Simulation summary

Calculations on Ti3CoPt2Ge3 in R32 with PBEsol yield a density of states N(E) averaged over approximately EF ± 0.4 eV of 0.648 states/eV per atom, a G_VRH of 81.71 GPa, a Young's modulus E in the Hill approximation of 213.8 GPa, a highest Γ-point phonon frequency of the simulation cell of 289.8 cm^-1, a mixing enthalpy with respect to P-6m2 TiPtGe and P-6m2 TiCoGe of -11.00 meV/atom and a VRH Poisson's ratio of 0.308.

With LAK, we obtain for iron in Fm-3m (remark: doubtful) a density of states N(E) averaged over approximately EF ± 0.4 eV of 1.678 states/eV per atom.

With optB88-vdW, we obtain for Ti2Pt2S3Se5 in Pm a density of states N(E) averaged over approximately EF ± 0.4 eV of 0.266 states/eV per atom.

With PBEsol, we obtain for AlB2-type yttrium diboride a density of states N(E) averaged over approximately EF ± 0.4 eV of 0.351 states/eV per atom, a G_VRH of 159.9 GPa, a Young's modulus E in the Hill approximation of 366.6 GPa, an elastic stiffness coefficient c11 of 380.9 GPa, an elastic stiffness coefficient c12 of 46.80 GPa and an elastic stiffness coefficient c13 of 88.62 GPa.

Calculations on WPt4 in I4/m with PBEsol yield a density of states N(E) averaged over approximately EF ± 0.4 eV of 0.818 states/eV per atom and a highest Γ-point phonon frequency of the simulation cell of 182.5 cm^-1.

With HISS, we obtain for Mg4Co3PtSb4 in P-43m a density of states N(E) averaged over approximately EF ± 0.4 eV of 0.482 states/eV per atom, a highest Γ-point phonon frequency of the simulation cell of 303.5 cm^-1 and a mixing enthalpy with respect to F-43m MgCoSb and F-43m MgPtSb of 0.356 meV/atom.

Calculations on NbW3 in P4/mmm with WC yield a density of states N(E) averaged over approximately EF ± 0.4 eV of 0.408 states/eV per atom.

Calculations on Rh3NiAl2 in P4/mmm with HSE06 yield a density of states N(E) averaged over approximately EF ± 0.4 eV of 0.285 states/eV per atom, a spin polarisation near the Fermi level of -47.84 % and a largest local spin magnetic moment μ_spin of 1.278 Bohr magnetons.